formula & system & method & remark & result \\
\hline
otherwise H-covered Si(110) & reaction I* + H* → HI(g) (recombinative desorption) at two top atoms that face each other across a trough (Si-I and Ge-H), 1.25 nm² cell & HSE06-D3(BJ)//r2SCAN+rVV10 & not checked against measurements & energy change of reaction, final state = separated products 3.06 eV \\
reaction SiN(CH3)2* + H* → HN(CH3)2* + Si* on Si-terminated ZrSi2(021) (axes c < a < b) & - & optB88-vdW//rev-vdW-DF2 & not checked against measurements & reaction energy for separately adsorbed reactants and products 0.52 eV \\
the reaction Mo(acac)2* + O* → Mo(CH3C(O)CHC(CH2)O)(acac)* + OH* on Mo(111) & acac: acetylacetonate & RPBE//rev-vdW-DF2 & this method puts whole depositions too far uphill & reaction energy for separately adsorbed reactants and products 0.23 eV \\
the reaction NH3* → NH2* + H* on Al/Ru-terminated RuAl(110) & - & r2SCAN+rVV10//rev-vdW-DF2 & not checked against measurements; the slab's lower magnetic state isn't used & reaction energy for separately adsorbed reactants and products -0.36 eV \\
reaction Hf(CH3)Cp2* → HfCp2* + CH3* on Hf/N-terminated HfN(100) & - & optB88-vdW//rev-vdW-DF2 & this method puts whole depositions too far uphill & reaction energy for separately adsorbed reactants and products -0.24 eV \\
clean (110) surface of W & reaction WF4* → WF3* + F* (further dissociation; following WF6 → WF5* + F* and then WF5* → WF4* + F*; the grafted W is bonded to four W of the surface), periodic surface cell, 1.13 nm² & rev-vdW-DF2//r2SCAN+rVV10 & not checked against measurements & reaction energy (ΔE_rxn) -0.17 eV; ΔE_r to the product at the lowest-energy site found -0.30 eV \\
SiF3CH3(ads) → SiF2CH3(ads) + F(ads) on tetragonal MoSi2(110) (Mo/Si termination) & - & r2SCAN+rVV10//rev-vdW-DF2 & not checked against measurements & reaction energy for separately adsorbed reactants and products 0.11 eV \\
reaction Al(acac)I* → Al(acac)* + I* on Al/Cu-terminated θ-CuAl2(101) & acac: acetylacetonate & optB88-vdW//rev-vdW-DF2 & this method puts whole depositions too far uphill & reaction energy for separately adsorbed reactants and products 0.51 eV \\
pristine Cu2O(111) & etch step F2(g) → F (on 1 Cu) + F (on 3 Cu), with the surface's Cu-Cu and Cu-Cu formed, and Cu-Cu and Cu-Cu parted (F2 breaking its F-F bond), supercell cross-section 1.24 nm² & r2SCAN+rVV10 & not checked against measurements; a state is metallic, and so sensitive to the k-mesh; the surface is metastable, as it has a lower form & product energy minus the sum of the isolated reactant energies -5.99 eV \\
amorphous-phase TiO2 & reaction Ti-O + CH3OH → Ti-OCH3 + H-O of one molecule with one Ti-O bond, at a typical 1.97 Å bond making Ti–O–Ti angles of 102° and 145°, target Ti bonded to 6 O, leaving O to 3 Ti & r2SCAN on r2SCAN+rVV10 geometries & the same calculation in r2SCAN+rVV10 missed its lab check on reaction energies; a learned potential made the glass; other bonds change too; the search is unsure in glasses with a metal; the attacked bond doesn't fully break & ΔE_r with respect to the isolated gas molecule and the empty glass host (exothermic if < 0) 3.23 eV \\
reaction cyclo[CH(SiH)CHCHCHCH]* → (Cp)* + SiH* on Si-terminated Mo5Si3(110) & - & rev-vdW-DF2 & not checked against measurements & reaction energy for separately adsorbed reactants and products 0.27 eV \\
CF2C(O)CHC(CF3)O* → CF2C(O)CC(CF3)O* + H* step on the (001) face of Al/Cu-terminated η2-CuAl, indexed with b < c < a & - & RPBE//rev-vdW-DF2 & not checked against measurements & reaction energy for separately adsorbed reactants and products 0.84 eV \\
a-Si3N4 with 4.3 NH2/nm² and 4.3 NH/nm² & etch step (*N)SiF3 + HCl(g) → *NH + SiClF3(g) (HCl breaking the last Si-N back bond; once the site has reacted with 2 HF), reaction site: Si, initial bonds to F: 1.57, 1.58 and 1.59 Å, to N: 1.68 Å, bond broken: 1.68 Å, cell area: 1.16 nm² & r2SCAN+rVV10 & not checked against measurements; its edge-sharing tetrahedra may be unusually reactive; one patch of a glass that a learned potential made; one site of one small amorphous model; the reference surface relaxed to a lower form; the surface is metastable, as it has a lower form & E(separated products) − E(separated reactants) 0.17 eV; reaction energy from separated reactants to adsorbed products -0.06 eV \\
amorphous-phase Si4O5N2 & reaction Si-O + H2 → Si-H + H-O of one molecule with one Si-O bond, lowest located in a site search for this bond type & PBE0-D3(BJ) on r2SCAN+rVV10 geometries & the same calculation in r2SCAN+rVV10 missed its lab check on reaction energies; a learned potential made the glass & ΔE_r with respect to the isolated gas molecule and the empty glass host (exothermic if < 0) -0.34 eV \\
Ti(CH3)Cl* → TiCl* + CH3* on Si/Ti-terminated Ti5Si3(0001) & - & RPBE//rev-vdW-DF2 & this method puts whole depositions too far uphill; the program warned about an electronic state & reaction energy for separately adsorbed reactants and products -0.45 eV \\
reaction CH3OH* + Cl* → CH3O* + HCl* on Rh(211) precovered with 5.6 Cl per nm² & cell cross-section 1.07 nm^2 & r2SCAN+rVV10//rev-vdW-DF2 & not checked against measurements; the slab's lower magnetic state isn't used & reaction energy for separately adsorbed reactants and products 1.02 eV \\